First-principles data

| Compound | Symmetry | System | Theory | Remark | Isotropic component of the aluminum-27 hyperfine interaction [MHz] | ²⁷Al dipolar hyperfine coupling b (A∥ = a_iso + 2b) [MHz] |
|---|---|---|---|---|---|---|
| wurtzite aluminum nitride | - | S–O complex (S_N–O_N), charge +1, spin 1/2, about C1 symmetry, nucleus: Al with 3 N at 1.88 to 1.91 Å and 1 O at 2.04 Å, 2.69 Å from the atom with the most spin | hybrid DFT (HSE06) | this charge is never the stable one; the isotropic part lacks core polarization | 116 | 16.3 |
| α-alumina | R3̄c | Sc replacing Al (Sc_Al), charge +1, spin 1/2, about C1 symmetry, nucleus: Al with 6 O at 1.82 to 2.01 Å, 2.01 Å from the atom with the most spin | hybrid DFT (HSE06) | the isotropic part lacks core polarization | -8.91 | 0.71 |